We ran HSE06 on the Li_i–C_Si center in low quartz (silica) (charge 0, spin 1/2, about C1 symmetry, nucleus: Li with 4 O at 1.70 to 2.26 Å, part of the defect, 2.87 Å from the atom with the most spin) and found that its isotropic hyperfine constant a(⁷Li) is 7.17 MHz, its anisotropic ⁷Li hyperfine constant b (A∥ = a + 2b) is 1.08 MHz, its ⁷Li quadrupolar coupling constant CQ is 0.27 MHz, its η is 0.66, its net spin within the atom's Voronoi cell is 0.009 electrons and its s contribution to the site's PAW-sphere spin magnetisation is 0.001 electrons.
We ran PBEsol on HSE06 geometries on the P_N–Li_Ga center in wurtzite gallium nitride (charge -1, spin 1/2, about C3v symmetry, nucleus: Li with 3 N at 1.95 to 1.96 Å, 1 P at 2.37 Å and 3 Ga at 2.69 Å, part of the defect, 2.37 Å from the atom with the most spin) and found that its isotropic hyperfine constant a(⁷Li) is 1.30 MHz, its anisotropic ⁷Li hyperfine constant b (A∥ = a + 2b) is 1.66 MHz, its ⁷Li quadrupolar coupling constant CQ is -0.35 MHz and its net spin within the atom's Voronoi cell is 0.040 electrons.